DFT results

According to r²SCAN, Se40Ge28Si24As8 glass (remark: a learned potential made the glass) has a static dielectric constant of 13.719.
According to HSE06, interstitial N in amorphous Si3N4 (mean over sites) (remark: this method failed its lab check in oxides; a learned potential made the glass) has a transition level above valence band (+1/0) of 0.86 eV, a transition level below conduction band (+1/0) of 3.35 eV, a transition level above valence band (0/-1) of 1.25 eV, a transition level below conduction band (0/-1) of 2.96 eV, a transition level above valence band (-1/-2) of 2.85 eV and a transition level below conduction band (-1/-2) of 1.36 eV.
At the r²SCAN+rVV10 level, Al2O3–La2O3–SrO glass (59.1 mol% Al2O3, 22.7 mol% La2O3, 18.2 mol% SrO) (remark: a learned potential made the glass; this method failed its lab check; its conductivities tend to be low) shows a Allen-Feldman thermal conductivity at 300 K of 0.845 W/(m K) and a thermal diffusivity at 300 K of 0.391 mm²/s.
According to r²SCAN, amorphous Zr70Si16Ta14 (remark: a learned potential made the glass) has a density of 7.41 g/cm³.